formula  symmetry  case  method  remark  result
tetragonal BaNi₂P₄  -  r2SCAN-optimized geometry  r2SCAN with spin–orbit coupling + Boltzmann transport with a constant mean free path  the same calculation in r2SCAN missed its lab check  apparent Hall density at T = 295 K based on the magnitude of the average RH 1.27 ×10²² cm⁻³; Hall-effect mobility at 295 K per nm of carrier mean free path 2.57 cm²/Vs
the gas-phase protolysis Ir(CH2CHCH2)(CO)3 + HCl → IrCl(CO)3 + CH3CHCH2  -  -  PBE0-D3(BJ)//ωB97X-D3(BJ)  the same calculation in ωB97M-V missed its lab check on activation energies; part of the path wasn't followed, so the barrier may be higher  H(TS) − H(separated reactants) at 298 K on the singlet (S = 0) surface 27.8 kJ mol⁻¹
wurtzite GaN with Mg on 8.33% of the cation sites and Nb on 4.17% of the cation sites  -  stress-free, one quasi-random Ga42Mg4Nb2N48 cell  DFT-PBEsol  not checked against measurements  piezoelectric coupling coefficient kt^2 2.3 %
wurtzite GaN alloyed with Ca and Ti at 12.5% and 12.5% of the cation sites, respectively  -  no applied stress, one SQS realization with cell contents Ga₃₆Ca₆Ti₆N₄₈, uniformly poled (one domain)  DFT-HSE06  not checked against measurements  piezoelectric tensor component e33 1.08 C/m²; piezoelectric tensor component e31 -0.34 C/m²; piezoelectric tensor component e15 -0.23 C/m²; e31,eff of a substrate-clamped thin film -0.75 C/m²
rutile magnesium fluoride  -  C at the F position (CF)  G0W0 from r2SCAN + r2SCAN relaxation energies  an unsure finite-size correction; the host's gap may be too narrow; not converged with the cell's size; not checked against measurements  ε(3+/2+) − Ev 4.77 eV
amorphous oxide of In and Zn in the atomic ratio 1:2  -  Zn atom (bonded to 5 O; 3.71 Å from the defect) at an O vacancy holding two H (charge +2; as one H on metal and a hydroxyl; the missing O was bonded to 2 In and 2 Zn; nearest metals Zn at 1.9 Å, In at 2.0 Å, In at 2.3 Å, Zn at 3.0 Å and Zn at 3.5 Å)  DFT-r2SCAN  such values missed their lab check; a learned potential made the glass  ⁶⁷Zn quadrupolar coupling constant C_Q 18.9 MHz; asymmetry parameter η of the electric field gradient tensor 0.76
monoclinic hafnium oxide  P2₁/c, #14  Sn at the Hf position paired with an O vacancy (SnHf–VO), charge +1, spin 1/2, on the O site with 3 Hf at a mean 2.08 Å, about C1 symmetry, nucleus: O with 3 Hf at 2.12 to 2.23 Å and 1 Sn at 2.27 Å, 2.27 Å from the atom with the most spin  DFT-HSE06  this charge is never the stable one  spin-up minus spin-down p occupation in the atom's PAW sphere 0.033 electrons
extra calcium atom in organosilicate glass (SiCOH) in which every Si bears one methyl group  -  defect charge +2, energetically preferred site of each cell, arithmetic mean over cells  DFT-r2SCAN  the glass is a bond-switching model  net atomic charge of Ca from Bader analysis 1.67 e; spin moment of the whole cell (N↑ − N↓) 0 Bohr magnetons
ZrO₂ in the tetragonal P42/nmc phase with 6.25% scandium and 6.25% tantalum substitution on the cation sublattice  -  zero stress, one Zr₂₈Sc₂Ta₂O₆₄ special quasirandom structure (SQS)  r2SCAN+rVV10  this method missed its lab check  relative energy with respect to the ferroelectric Pca2_1 phase 33.3 meV per formula unit
cubic aluminum arsenide  -  O at the As position (OAs), q = -1, O relaxed off-site, no electron–phonon scattering, defect density 1e20 cm⁻³  HSE06 (partly with r2SCAN force constants) + T-matrix and Boltzmann transport  the same calculation in r2SCAN missed its lab check on dopants that give free carriers; the defect's scattering is probably a little low  lattice thermal conductivity κL at 200 K 39.2 W m⁻¹ K⁻¹; lattice thermal conductivity κL at 400 K 24.8 W m⁻¹ K⁻¹; lattice thermal conductivity κL at 600 K 18.9 W m⁻¹ K⁻¹
LaNiIn  P-62m, #189  r2SCAN-optimized geometry  DFT-PBEsol  -  ballistic-limit conductance per cross-sectional area, current crossing the (0001) plane 0.562 ×10¹⁵ S/m²; ballistic-limit conductance per cross-sectional area, current crossing the (10-10) plane 0.368 ×10¹⁵ S/m²; ballistic-limit conductance per cross-sectional area, current crossing the (11-20) plane 0.369 ×10¹⁵ S/m²; ballistic-limit conductance per cross-sectional area, current crossing the (10-11) plane 0.529 ×10¹⁵ S/m²
gaseous ScCl3(AsH3)  -  name: (arsine)trichloroscandium  binary-encounter-Bethe (BEB) theory on Hartree-Fock orbitals with an ωB97M-V threshold  not checked against measurements; Hartree-Fock's electronic state may differ from DFT's  Maxwell-averaged electron ionisation rate coefficient ⟨σv⟩ at Te = 2 eV 3.1e-16 m³/s; Maxwell-averaged electron ionisation rate coefficient ⟨σv⟩ at Te = 3 eV 3.1e-15 m³/s; Maxwell-averaged electron ionisation rate coefficient ⟨σv⟩ at Te = 5 eV 2.3e-14 m³/s; Maxwell-averaged electron ionisation rate coefficient ⟨σv⟩ at Te = 10 eV 1.2e-13 m³/s
amorphous In-Ga-Zn-O (In:Ga:Zn = 5:1:3)  -  Zn atom (bonded to 4 O; 3.90 Å from the defect) at an O vacancy holding two H (charge +2; as one H on metal and a hydroxyl; the missing O was bonded to 3 In and 1 Zn; nearest metals In at 2.0 Å, In at 2.5 Å, In at 2.6 Å, Zn at 2.6 Å and In at 3.6 Å)  HSE06 on r2SCAN geometries  such values missed their lab check; a learned potential made the glass  ⁶⁷Zn quadrupolar coupling constant C_Q 25.6 MHz
aqueous cleavage of the Si-Cl bond of Si(OSiH3)(OH)2-Cl (a cluster model of SiO2 with leftover Cl) by F⁻  -  associative pathway, 3 additional explicit waters, etchant concentration 1 mol/L  ωB97M-V/SMD//B3LYP-D4  this method missed its lab check  free energy of the pre-reaction complex with respect to the isolated reactants at 25 °C 7.9 kJ mol⁻¹; free energy of the Si–F bond-forming transition state TS1 relative to the isolated reactants at 25 °C 23.5 kJ mol⁻¹; ΔG(separated reactants → intermediate adduct) at 25 °C -9.7 kJ mol⁻¹; Gibbs free energy change ΔG on going from the separated reactants to the second TS (Si–Cl scission) at 25 °C -9.6 kJ mol⁻¹; G_rel of the product complex (25 °C, reference: infinitely separated reactants) -66.5 kJ mol⁻¹
amorphous Al₂O₃ with 7.2 OH/nm²  -  reaction O-H* + MoO2Cl2 → O-MoO2Cl* + HCl at a full inhibitor layer of iodoethane (bound by EtI + H* → C2H5* + HI; 4.5 per nm²), less one molecule per cell,, at a gas pressure of 10 Pa, in a 1.11 nm² simulation cell  transition-state theory on ωB97M-V//r2SCAN+rVV10  not checked against measurements; one patch of a glass that a learned potential made; the slab has a lower form; with estimated vibrations  log10 of the net rate per site in s⁻¹ at 250 °C, for this reaction in the absence of competing ones 3.2; log10 of the net rate per site in s⁻¹ at 400 °C, for this reaction in the absence of competing ones 2.3; log10 of the net rate per site in s⁻¹ at 550 °C, for this reaction in the absence of competing ones 1.8
cubic diamond (carbon)  -  interstitial B atom (Bᵢ)  DFT-r2SCAN  this charge state isn't settled  Bader charge of the B atom in charge state +1 2.08 e
CH2C(O)CHC(CH2)O adsorbed on Co(0001)  -  -  optB88-vdW//rev-vdW-DF2  the same calculation in rev-vdW-DF2 missed its lab check  ΔE_form with CH₄, H₂O and H₂ gases as the energy reference 4.90 eV
c-silicon  -  B substitutional paired with a Si self-interstitial (B_Si–Siᵢ), charge 0, spin 1/2, about Cs symmetry, nucleus: Si with 4 Si at 2.32 to 2.35 Å, 6.67 Å from the atom with the most spin  r2SCAN on HSE06 geometries  this charge is never the stable one; the isotropic part lacks core polarization  ²⁹Si isotropic hyperfine coupling constant -18.1 MHz; anisotropic part b of the silicon-29 hyperfine interaction (where A∥ = a + 2b) -1.86 MHz
low-density non-crystalline InGaZnO₄ (mass density 5.24 g/cm³)  -  O atom (bonded to 2 In and 1 Ga; 2.18 Å from the defect) at an O vacancy (charge 0; the missing O was bonded to 1 In, 1 Ga and 1 Zn; nearest metals Ga at 1.4 Å, Zn at 1.8 Å, In at 2.2 Å, Zn at 3.0 Å and In at 3.5 Å)  LAK on r2SCAN geometries  such values missed their lab check; a learned potential made the glass  ¹⁷O C_Q 3.49 MHz
α-quartz silica  P3₂21, #154  interstitial H atom paired with an interstitial H atom (Hᵢ–Hᵢ), charge 0, C2 symmetry, local vibrational mode: the only one, mainly a stretch of H-H  DFT-r2SCAN  -  E_kin(atom)/E_kin(mode) for the other of the two H atoms in the defect 0.50; fractional contribution of one of the defect's two hydrogen atoms to the kinetic energy of the mode 0.50; tilt of the oscillation direction away from the c-axis for the other H atom of the defect complex 89 degrees
gaseous GaMe2(CH2Ph)  -  name: (benzyl)dimethylgallium  ωB97M-V//ωB97X-D3(BJ)  -  Ga(4p) character of the attached electron's orbital at the anion's equilibrium geometry 56 %; Ga(4s) character of the attached electron's orbital at the anion's equilibrium geometry 14 %; C(2p) character of the attached electron's orbital at the anion's equilibrium geometry 13 %; H(1s) character of the attached electron's orbital at the anion's equilibrium geometry 6 %; excess-electron MO fraction outside the free atoms' occupied AO shells (optimized anion) 7 %; RMS orbital radius of the additional electron in the relaxed negative ion 2.5 Å
clean Pt(111)  -  reaction HfCl4 → HfCl3* + Cl* at a full inhibitor layer of (dimethylamino)trimethylsilane (bound by SiMe3(NMe2) → SiC5H14N* + ½ H2; 1.8 per nm²), lateral cell area: 1.67 nm²  rev-vdW-DF2//r2SCAN+rVV10  not checked against measurements; the inhibitors move aside, over an unknown barrier  E(adsorbed products) − E(separated reactants) -0.82 eV
clean wurtzite ZnO(10-10)  -  Hf atom (in Cl2Hf; bonded to 2 Cl, and to 4 O of the surface) of the adsorbed product of the step HfCl3* → HfCl2* + Cl* (earlier: HfCl4 dissociates at its bond to Cl), adsorbed at an areal density of 0.75/nm²  r2SCAN ΔSCF on r2SCAN+rVV10 geometries  not checked against measurements; the product may have lower forms; less sure for a transition metal in a compound  ΔEB(Hf 4f7/2) relative to Hf bound to 4 Cl in HfCl₄(g) -2.37 eV; ΔBE_initial(Hf 4f7/2) vs. Hf bonded to 4 Cl in HfCl₄(g) -1.11 eV; final-state effect on the Hf 4f7/2 core-electron binding energy shift from Hf bonded to 4 Cl in gaseous HfCl₄ -1.26 eV
the reaction CH2CHCH* → CHCHCH* + H* on Hf/N-terminated HfN(100)  -  -  RPBE//rev-vdW-DF2  the program warned about an electronic state  activation barrier relative to the adsorbed reactant 1.08 eV